DFT results

compound  space group  system  theory  remark  ¹⁷O HFC principal value Aii (lowest in magnitude) [MHz]  principal component of A(¹⁷O) with the second-largest magnitude [MHz]  ¹⁷O principal hyperfine coupling constant (largest in magnitude) [MHz]  core spin-polarisation contribution to A_iso(¹⁷O) [MHz]
monoclinic HfO2  P21/c  Te on O's site, charge +1, spin 1/2, on the O site with 3 Hf at a mean 2.08 Å, about C1 symmetry, nucleus: O with 3 Hf at 2.05 to 2.16 Å, 3.18 Å from the atom with the most spin  HSE06 hybrid DFT  this charge is never the stable one  -5.62  -5.88  -16.0  2.60
beta-Ga2O3  C2/m  Sn on Ga's site next to a vacancy of Ga, charge 0, spin 1, on the Ga site with 4 O at a mean 1.84 Å and the Ga site with 4 O at a mean 1.84 Å, about C2h symmetry, nucleus: O with 4 Ga at 1.88 to 2.10 Å, 2.77 Å from the atom with the most spin, mean of 4 alike  HSE06 hybrid DFT  -  0.33  0.34  -6.28  1.70
theta-Al₂O₃  -  nitrogen–vacancy defect pair (N_O–Va_Al), charge +3, spin 1/2, on the Al site with 4 O at a mean 1.77 Å and the O site with 3 Al at a mean 1.83 Å, about Cs symmetry, nucleus: O with 4 Al at 1.82 to 2.03 Å, 3.23 Å from the atom with the most spin  HSE06 hybrid DFT  -  -1.29  -1.39  -4.18  0.51
monoclinic ZrO2  P21/c  Ca on Zr's site next to a vacancy of O, charge +1, spin 1/2, on the O site with 3 Zr at a mean 2.09 Å, about C1 symmetry, nucleus: O with 2 Zr at 1.98 to 2.08 Å and 1 Ca at 2.27 Å, 2.83 Å from the atom with the most spin  HSE06 hybrid DFT  this charge is never the stable one  -0.27  -0.53  -16.7  4.44
rutile (TiO₂)  -  magnesium–magnesium defect pair (Mg_Ti–Mg_Ti), charge -1, spin 1/2, about C1 symmetry, nucleus: O with 1 O at 1.32 Å, 1 Mg at 2.07 Å and 1 Ti at 2.16 Å, with the most spin  HSE06 hybrid DFT  this charge is never the stable one  36.9  40.9  -212  69.2